| Compound | System | Functional | Result |
|---|---|---|---|
| intermediate 2 of the aqueous Si(OH)3-OSiH3 + H3PO4 reaction (Si-O bond breaking, cluster model of SiO2) | 1 further explicit water, etchant at 1 mol/L, associative path; at this point: adduct | ωB97M-V/SMD//B3LYP-D4 | Wiberg bond order between the central Si and the leaving O 0.38; IAO atomic charge at the Si centre 1.88 e; charge of the departing O atom in the intrinsic atomic orbital basis -0.84 e |
| third transition state in the aqueous cleavage of the Si-O bond of Si(NH2)(OH)2-OSiH3 (a cluster model of silicon oxynitride) by HF with HCl | 3 further explicit waters, etchant at 1 mol/L, its parts already together, associative path; at this point: Si-O breaks | ωB97M-V/SMD//B3LYP-D4 | Wiberg bond order between the central Si and the leaving O 0.22; IAO atomic charge at the Si centre 1.94 e; charge of the departing O atom in the intrinsic atomic orbital basis -0.86 e |
| the third transition state in the aqueous cleavage of the Si-O bond of Si-OH at a corner of the cube Si8O12, whose other corners bear H (a cluster model of SiO2) by H3PO4 | 3 further explicit waters, etchant at 1 mol/L, associative path; at this point: Si-O breaks | ωB97M-V/SMD//B3LYP-D4 | Wiberg bond order between the central Si and the leaving O 0.19; IAO atomic charge at the Si centre 1.91 e; charge of the departing O atom in the intrinsic atomic orbital basis -0.74 e |
| second intermediate in the aqueous cleavage of the Si-O bond of Si(OH)2-O in the ring Si(OH)2O(SiH2O)4 (a cluster model of SiO2) by HF2⁻ with NH4⁺ | 3 further explicit waters, etchant at 1 mol/L, its parts already together, associative path; at this point: adduct | ωB97M-V/SMD//B3LYP-D4 | Wiberg bond order between the central Si and the leaving O 0.38; IAO atomic charge at the Si centre 1.91 e; charge of the departing O atom in the intrinsic atomic orbital basis -0.89 e; Si–F Wiberg index for the newly created bond 0.52 |